[r2SCAN on r2SCAN+rVV10 geometries] clean Cu(111), surface Cu atom (bonded to 9 Cu, and to O of the adsorbate; 0.1 Å above the adsorbate-free surface's top heavy atom) beside intact adsorbed CF3COOH, surface coverage 1.14 nm⁻²: Bader charge of Cu (ground state) = 0.17 e, Bader charge of Cu (with the core hole, counting its charge) = 0.67 e